Computed values

At the r²SCAN+rVV10 level, BeSiTe3 (space group Pcca) shows a magnetic moment of 0.0 μB per atom.
At the r2SCAN level, Rb<sub>4</sub>SrO<sub>6</sub> (space group P3) shows a calculated minimum vertical gap between the valence and conduction bands of 3.40 eV.
According to PBE, PbGeTe<sub>2</sub> (space group R3m) has a ΔH<sub>f</sub> of -0.2 eV/atom.
According to HSE06, CdTlI<sub>3</sub> (space group Pnma) has a calculated minimum vertical gap between the valence and conduction bands of 2.92 eV.
At the r2SCAN level, Hf3AlN (space group Cmcm) shows a volume of 17 Å³ per atom.
At the r²SCAN+U level, MoNiO<sub>4</sub> (space group Cmcm) shows a magnetic moment of 0.0 μB per atom.
According to r²SCAN+U, CrPO4 (space group Imma) has a spin polarisation of the current along its most favourable direction of 0.0 %, a max. AM spin splitting of 0.00 eV, a mean altermagnetic spin-splitting energy ⟨ΔE⟩ of 0.000 eV and an energy of the lowest non-altermagnetic order relative to the lowest altermagnetic order of -2.6 meV per magnetic atom.
According to r2SCAN, Ra2YPaO6 (space group I4/m) has a volume of 17 Å³ per atom.
According to r²SCAN+rVV10, SnHgAg<sub>2</sub>S<sub>4</sub> (space group I-4) has a modulus of rigidity of 11 GPa and an elastic modulus of 32 GPa.
According to PBE, Bi<sub>4</sub>Pd<sub>4</sub>Zr<sub>3</sub> (space group Cm) has a magnetic moment of 0.0 μB per atom.
At the r2SCAN level, Pu5Nb2O12 (space group C2/m) shows a volume of 14 Å³ per atom.
According to r2SCAN, Sillén-type BiBaO<sub>2</sub>Br has a magnetic moment of 0.0 μB per atom.